Calculated properties

compound  space group  functional  energy of formation [eV per atom]
Sr₂MnAlO₆  Fm3̄m  r²SCAN+U  -2.75